Computed values

1. Mg17La2 (R-3m): r²SCAN+SOC density of states within about 0.4 eV of the Fermi energy 0.435 states/eV per atom